Simulation summary

| crystal | system | theory | remark | ΔE$_B$(Ru 3d5/2) relative to the substrate line [eV] | initial-state contribution to the substrate-referenced ruthenium 3d5/2 binding-energy shift [eV] | final-state contribution to the Ru 3d5/2 core-level shift relative to the substrate peak [eV] |
|---|---|---|---|---|---|---|
| clean (110) surface of RuAl | surface Ru atom (bonded to 6 Al and 4 Ru, and to O of the adsorbate; level with the adsorbate-free surface's top heavy atom; one of 4 alike) beside reacted O3 (split into 3 × O (on Al and Ru)), surface coverage 1.00 nm⁻² | r2SCAN ΔSCF on r2SCAN+rVV10 geometries | its lab check passed, but had no case like this; other products may be lower | 0.35 | 0.45 | -0.10 |